Calculated properties

At the LAK on r²SCAN geometries level, a Ga atom (bonded to 4 O; 3.48 Å from the defect) at interstitial H (charge -1; as a hydroxyl; nearest metals Ga at 2.3 Å, In at 2.6 Å, Zn at 3.0 Å, Ga at 3.1 Å and In at 3.1 Å) in a-InGaZnO4 at a low density of 4.75 g/cm³ (remark: such values missed their lab check; a learned potential made the glass; metals trap two of the electrons, and in HSE06 such forms are almost never as stable as charge +1) shows a quadrupole interaction constant C_Q of the ⁷¹Ga nucleus of -4.0 MHz.